Compound & Space group & Theory & Remark & Magnetic moment [μB/atom] \\
\hline
tetragonal AgNbF$_6$ & P4$_2$/mcm & GGA-PBEsol & - & 0.00 \\
triclinic Mg$_3$Zn$_8$SnTe$_{12}$ & P1 & HSEsol & - & 0.00 \\
rhombohedral Th$_3$N$_4$ & R-3m & r²SCAN & - & 0.00 \\
Sr2La2CoFeO8 & Amm2 & HSE06 & - & 0.00 \\
tetragonal CaGdPt$_2$ & P4/mmm & r²SCAN & the magnetic order is undecided & 0.00 \\
tetragonal Li$_2$CuSbS$_4$ & I-42m & r2SCAN+rVV10 & - & 0.00 \\
Ir2SnTe & Pmmn & r²SCAN & - & 0.00 \\
NaBiTe2 & R-3m & r2SCANh & - & 0.00 \\
tetragonal Y$_4$Cu$_2$O$_9$ & P-42$_1$c & r2SCAN+U & - & 0.00 \\
BiNbO4 & Cc & r²SCAN & - & 0.00 \\
Li2SnO3 & Immm & r²SCAN & - & 0.00 \\
C11b Hf$_2$Cu & - & r²SCAN & - & 0.00 \\